We ran DFT-r2SCAN on trigonal Hf$_{15}$Sc$_{6}$C$_{19}$ (space group P-3) and found that its bulk modulus B is 190 GPa.

We ran DFT-r2SCAN on rocksalt CaSe (temperature: 300, carriers: holes, doping: 19) and found that its second-best-axis μ$_{p}$ at 300 K computed with AMSET is 25 cm2/V·s, its fraction of hole scattering due to polar phonons in the pure crystal at 300 K is 98 %, its hole POP scattering rate at 300 K (undoped crystal) is 103.2 per ps, its hole drift mobility μ computed using AMSET at a carrier density of 10¹⁹ cm⁻³ and 300 K is 44 cm2/V·s, its hole conductivity σ$_{p}$ from AMSET (10¹⁹ holes/cm³, 300 K) is 71 S/cm and its peak thermoelectric power factor (PF) for holes along the most favorable axis calculated with AMSET at 300 K is 13.9 μW/(cm K²).

When the hexagonal Ni$_{4}$SrB (10-11) surface (space group P6/mmm) (no spin) is calculated with DFT-r2SCAN, the vacuum work function is 3.16 eV.

We ran DFT-HSE06 on orthorhombic Cu$_{2}$GeSe$_{3}$ (space group Imm2) and found that its calculated E$_{g}$ (direct) is 0.15 eV, its mass per unit volume is 5.53 g/cc and its energy above the convex hull of competing phases is -14 meV atom⁻¹. When it is measured, the band gap is 0.78 eV (direct) and the density is 5.57 g/cm³.